Simulation summary

copper molybdate (Cmcm, No. 63)
functional: r2SCAN+rVV10
magnetic moment: 0.2 μB per atom